Simulation summary

Crystal	System	Theory	Remark	Result
low-density amorphous InGaZnO4 (5.24 g/cm³)	Zn atom (neighbours O at 1.87 and 1.91 Å; nearest metal In at 2.91 Å; 1.84 Å from the defect) at an O vacancy holding one H (charge 0; as H on metal; the missing O was bonded to 1 In and 2 Zn; nearest metals Zn at 1.8 Å, In at 1.9 Å, Zn at 2.1 Å, Zn at 2.5 Å and Zn at 3.2 Å)	r2SCAN meta-GGA	a learned potential made the glass; this form is never the stable one in HSE06	s-orbital spin population in the atom's PAW sphere 0.044 electrons; p-electron spin moment of the atom within its PAW sphere 0.046 electrons; local d spin magnetization in the PAW sphere 0.010 electrons
a-In–Ga–Zn–O with cation ratio In:Ga:Zn = 2:1:3	In atom (neighbours O at 2.02, 2.14, 2.15, 2.20 and 2.20 Å; nearest metal Zn at 2.85 Å; 2.49 Å from the defect) at an O vacancy (charge +1; the missing O was bonded to 1 In, 1 Ga and 2 Zn; nearest metals Ga at 1.8 Å, Zn at 2.2 Å, Zn at 2.3 Å, In at 2.5 Å and Zn at 3.5 Å)	HSE06 on r2SCAN geometries	a learned potential made the glass; this form is never the stable one in HSE06	s-orbital spin population in the atom's PAW sphere 0.003 electrons; p-electron spin moment of the atom within its PAW sphere 0.002 electrons; local d spin magnetization in the PAW sphere 0.003 electrons
a-GaZnO (Ga:Zn = 1:1)	Ga atom (neighbours O at 1.84, 1.92, 1.98 and 2.12 Å; nearest metal Zn at 2.67 Å; 1.59 Å from the defect) at an O vacancy (charge +1; the missing O was bonded to 1 Ga and 2 Zn; nearest metals Ga at 1.6 Å, Zn at 1.6 Å, Zn at 2.5 Å, Ga at 3.3 Å and Ga at 3.3 Å)	r2SCAN meta-GGA	a learned potential made the glass; this form is never the stable one in HSE06	s-orbital spin population in the atom's PAW sphere 0.065 electrons; p-electron spin moment of the atom within its PAW sphere 0.065 electrons; local d spin magnetization in the PAW sphere 0.014 electrons
a-In–Ga–Zn–O with cation ratio In:Ga:Zn = 5:1:3	In atom (neighbours O at 2.05, 2.16, 2.18, 2.29 and 2.38 Å; nearest metal Zn at 3.13 Å; 2.13 Å from the defect) at an O vacancy (charge +1; the missing O was bonded to 4 In; nearest metals In at 1.9 Å, In at 2.1 Å, In at 2.1 Å, In at 2.5 Å and Zn at 3.2 Å)	LAK on r2SCAN geometries	a learned potential made the glass; the structure isn't a minimum in HSE06; it may ionize in a larger cell; this form is never the stable one in HSE06	s-orbital spin population in the atom's PAW sphere 0.032 electrons; p-electron spin moment of the atom within its PAW sphere 0.020 electrons; local d spin magnetization in the PAW sphere 0.006 electrons
a-InGaO (In:Ga = 1:5)	H atom (neighbours Ga at 1.66 Å (which has 4 O), Ga at 1.77 Å (4 O); nearest O at 2.62 and 2.66 Å) at an O vacancy holding one H (charge 0; as H on metal; the missing O was bonded to 3 Ga; nearest metals Ga at 1.8 Å, Ga at 1.8 Å, Ga at 2.4 Å, Ga at 3.4 Å and Ga at 3.5 Å)	LAK on r2SCAN geometries	a learned potential made the glass; this form is never the stable one in HSE06	s-orbital spin population in the atom's PAW sphere 0.001 electrons
amorphous In-Ga-Zn oxide (In:Ga:Zn = 1:4:1)	In atom (neighbours O at 2.05, 2.11, 2.15, 2.19 and 2.20 Å; nearest metal Ga at 2.81 Å; 2.18 Å from the defect) at an O vacancy (charge +1; the missing O was bonded to 1 In and 2 Ga; nearest metals Ga at 1.7 Å, In at 2.2 Å, Ga at 2.7 Å, In at 3.4 Å and Ga at 3.4 Å)	LAK on r2SCAN geometries	a learned potential made the glass; this form is never the stable one in HSE06	s-orbital spin population in the atom's PAW sphere 0.019 electrons; p-electron spin moment of the atom within its PAW sphere 0.016 electrons; local d spin magnetization in the PAW sphere 0.007 electrons
amorphous Ga-Zn oxide (Ga:Zn = 2:1)	Ga atom (neighbours O at 1.80, 1.82, 1.87 and 1.91 Å; nearest metal Ga at 3.20 Å; 4.25 Å from the defect) at an O vacancy (charge +1; the missing O was bonded to 2 Ga and 1 Zn; nearest metals Zn at 1.9 Å, Ga at 1.9 Å, Ga at 2.5 Å, Ga at 3.1 Å and Ga at 3.2 Å)	HSE06 on r2SCAN geometries	a learned potential made the glass; this form is never the stable one in HSE06	s-orbital spin population in the atom's PAW sphere 0.003 electrons; p-electron spin moment of the atom within its PAW sphere 0.004 electrons; local d spin magnetization in the PAW sphere 0.001 electrons
a-InZnO (In:Zn = 1:2)	Zn atom (neighbours O at 1.96, 1.97, 2.10 and 2.11 Å; H at 1.74 Å; nearest metal Zn at 2.93 Å; 1.74 Å from the defect) at interstitial H (charge 0; as H on metal; nearest metals Zn at 1.7 Å, Zn at 1.8 Å, In at 2.3 Å, In at 2.7 Å and Zn at 3.5 Å)	LAK on r2SCAN geometries	a learned potential made the glass; this form is never the stable one in HSE06	s-orbital spin population in the atom's PAW sphere 0.001 electrons; p-electron spin moment of the atom within its PAW sphere 0.006 electrons; local d spin magnetization in the PAW sphere 0.056 electrons
a-GaZnO (Ga:Zn = 1:2)	Zn atom (neighbours O at 1.92, 1.93, 1.94 and 2.28 Å; nearest metal Ga at 2.72 Å; 2.33 Å from the defect) at an O vacancy (charge +1; the missing O was bonded to 1 Ga and 2 Zn; nearest metals Ga at 1.7 Å, Zn at 2.0 Å, Zn at 2.3 Å, Ga at 3.2 Å and Ga at 3.5 Å)	r2SCAN meta-GGA	a learned potential made the glass; this form is never the stable one in HSE06	s-orbital spin population in the atom's PAW sphere -0.001 electrons; p-electron spin moment of the atom within its PAW sphere 0.001 electrons; local d spin magnetization in the PAW sphere 0.008 electrons
a-In–Ga–Zn–O with cation ratio In:Ga:Zn = 1:2:1	Ga atom (neighbours O at 1.83, 1.85, 1.85 and 1.85 Å; nearest metal In at 2.99 Å; 2.72 Å from the defect) at interstitial H (charge 0; as H on metal; nearest metals Zn at 1.9 Å, Ga at 2.7 Å, Ga at 3.0 Å, Ga at 3.2 Å and Zn at 3.4 Å)	LAK on r2SCAN geometries	a learned potential made the glass; the structure isn't a minimum in HSE06; this form is never the stable one in HSE06	s-orbital spin population in the atom's PAW sphere -0.001 electrons; p-electron spin moment of the atom within its PAW sphere -0.002 electrons; local d spin magnetization in the PAW sphere 0.001 electrons
a-InGaO (In:Ga = 1:2)	O atom (neighbours Ga at 1.89 Å (which has 5 O), In at 2.07 Å (5 O), In at 2.19 Å (5 O); 2.36 Å from the defect) at an O vacancy (charge +1; the missing O was bonded to 1 In and 2 Ga; nearest metals Ga at 1.8 Å, Ga at 1.9 Å, In at 2.0 Å, Ga at 3.0 Å and Ga at 3.3 Å)	r2SCAN meta-GGA	a learned potential made the glass; this form is never the stable one in HSE06	s-orbital spin population in the atom's PAW sphere 0.009 electrons; p-electron spin moment of the atom within its PAW sphere 0.055 electrons
a-In–Ga–Zn–O with cation ratio In:Ga:Zn = 1:1:4	Zn atom (neighbours O at 1.92, 1.94 and 2.03 Å; nearest metal Zn at 2.84 Å; 1.9 Å from the defect) at an O vacancy (charge +1; the missing O was bonded to 4 Zn; nearest metals Zn at 1.9 Å, Zn at 2.1 Å, Zn at 2.3 Å, Zn at 3.1 Å and In at 3.5 Å)	LAK on r2SCAN geometries	a learned potential made the glass; this form is never the stable one in HSE06	s-orbital spin population in the atom's PAW sphere 0.036 electrons; p-electron spin moment of the atom within its PAW sphere 0.038 electrons; local d spin magnetization in the PAW sphere 0.009 electrons
a-In–Ga–Zn–O with cation ratio In:Ga:Zn = 3:1:2	O atom (neighbours Ga at 1.91 Å (which has 4 O), Zn at 2.05 Å (4 O), Zn at 2.09 Å (4 O), In at 2.22 Å (4 O); 3.13 Å from the defect) at an O vacancy (charge +1; the missing O was bonded to 2 In and 1 Ga; nearest metals Ga at 1.7 Å, In at 2.1 Å, In at 2.4 Å, Ga at 3.4 Å and Zn at 3.5 Å)	LAK on r2SCAN geometries	a learned potential made the glass; this form is never the stable one in HSE06	s-orbital spin population in the atom's PAW sphere 0.005 electrons; p-electron spin moment of the atom within its PAW sphere 0.042 electrons
a-In–Ga–Zn–O with cation ratio In:Ga:Zn = 2:1:1	Ga atom (neighbours O at 1.86, 1.87, 1.96 and 2.08 Å; H at 1.70 Å; nearest metal In at 3.08 Å; 1.7 Å from the defect) at an O vacancy holding two H (charge +1; as two H on metals; the missing O was bonded to 1 In, 1 Ga and 1 Zn; nearest metals Zn at 1.7 Å, Ga at 2.0 Å, In at 2.3 Å, Ga at 2.8 Å and Zn at 3.6 Å)	LAK on r2SCAN geometries	a learned potential made the glass; the structure isn't a minimum in HSE06; this form is never the stable one in HSE06	s-orbital spin population in the atom's PAW sphere 0.012 electrons; p-electron spin moment of the atom within its PAW sphere 0.027 electrons; local d spin magnetization in the PAW sphere 0.014 electrons
a-In–Ga–Zn–O with cation ratio In:Ga:Zn = 1:1:2	H atom (neighbours Zn at 1.65 Å (which has 3 O), Zn at 2.11 Å (4 O); nearest O at 2.37 and 2.55 Å) with the most spin in its sphere at interstitial H (charge 0; as H on metal; nearest metals Zn at 1.6 Å, Zn at 2.1 Å, Zn at 2.8 Å, Zn at 3.2 Å and In at 3.3 Å)	r2SCAN meta-GGA	a learned potential made the glass; the structure isn't a minimum in HSE06; this form is never the stable one in HSE06	s-orbital spin population in the atom's PAW sphere 0.187 electrons
a-GaZnO (Ga:Zn = 1:5)	O atom (neighbours Ga at 1.86 Å (which has 3 O), Zn at 1.98 Å (4 O), Zn at 2.14 Å (4 O), Zn at 2.22 Å (4 O); 2.78 Å from the defect) at an O vacancy (charge +1; the missing O was bonded to 1 Ga and 2 Zn; nearest metals Ga at 1.7 Å, Zn at 1.9 Å, Zn at 2.3 Å, Zn at 3.3 Å and Zn at 3.6 Å)	r2SCAN meta-GGA	a learned potential made the glass; the structure isn't a minimum in HSE06; this form is never the stable one in HSE06	s-orbital spin population in the atom's PAW sphere 0.004 electrons; p-electron spin moment of the atom within its PAW sphere 0.058 electrons